Cs2HfTiBr6 [P-3m1]
functional: LDA
remark: doubtful: it includes the strain energy of another functional's geometry
mixing enthalpy with respect to P63/mmc CsTiBr3 and P63/mmc CsHfBr3: -6.518 meV/atom